Within DFT-PBEsol, C15 HfZn2 (Fd-3m) (remark: doubtful) is found to have a bulk elastic modulus of 125 GPa.
Within DFT-PBE, LiBiTi2O6 (P4/mmm) is found to have a bulk elastic modulus of 178 GPa.